Simulation summary

1. an extra Sn atom in amorphous TiN, relaxed from the largest voids, mean over sites: r2SCAN (remark: a learned potential made the glass) Bader charge of Sn at its equilibrium site -0.09 e, Sn Bader volume at the local minimum 24.1 Å³, m_Sn at the local minimum 0.0 μB, nearest-neighbour distance from Sn at its equilibrium position 2.18 angstrom
2. rutile stannic oxide in P4₂/mnm, magnesium incorporated on the tin sublattice (MgSn), charge -2, atom: Sn with 6 O at 2.01 to 2.11 Å, 3.1 Å from the defect: r2SCAN ground-state partial charge on tin from Bader analysis 2.56 e, defect-induced change in the Bader charge on tin -0.02 e
3. monoclinic zirconium oxide in P2₁/c, tin incorporated on the zirconium sublattice (SnZr), charge -2, atom: Sn with 7 O at 2.14 to 2.60 Å, part of the defect: r2SCAN ground-state partial charge on tin from Bader analysis 1.56 e
4. one Sn atom on a free-standing trigonal-prismatic (1H) MoSe₂ monolayer missing one Se atom from its upper face, landing site for approach from below: r2SCAN+rVV10 Bader effective charge of Sn, positive for electron loss 0.91 e, atomic moment of tin by Hirshfeld analysis 0.01 μB, total magnetisation 2 μB, d_min(Sn–Se) 2.68 angstrom, d_min(Sn–Mo) 3.27 angstrom
5. monoclinic HfO2 in P21/c, Sn on Hf's site next to interstitial N, charge -1, on the O site with 3 Hf at 2.04 to 2.14 Å, atom: Sn with 1 N at 2.06 Å and 6 O at 2.07 to 2.29 Å, part of the defect: r2SCAN ground-state partial charge on tin from Bader analysis 2.48 e
6. gaseous tetramethyltin (SnMe4), Sn atom (bonded to 4 C), one molecule in free space: r2SCAN on r2SCAN+rVV10 geometries initial-state Bader charge of Sn (no core hole) 1.54 e, Bader atomic charge q(Sn) in the core-hole final state, hole charge counted 1.64 e
7. indium(III) nitride in P6₃mc, Sn_N at the inversion domain boundary with the IDB* structure on the (10-10) plane, q = -1: r2SCAN Bader charge of Sn at the site nearest the fault plane -0.63 e, d_min(Sn–X) at the site nearest the fault plane, X = any neighboring atom 2.577 angstrom, tin Bader net charge away from the fault (bulk-like site) -0.57 e, Sn nearest-neighbour distance far from the fault plane 2.587 angstrom
8. W in Im-3m, Sn on W's site at the top of the slip by 1/2[1-11] on (110): r2SCAN Bader charge of Sn at the site nearest the fault plane -0.08 e, d_min(Sn–X) at the site nearest the fault plane, X = any neighboring atom 2.79 angstrom, tin Bader net charge away from the fault (bulk-like site) -0.04 e, Sn nearest-neighbour distance far from the fault plane 2.808 angstrom, relaxation volume far from the fault 3.5 Å³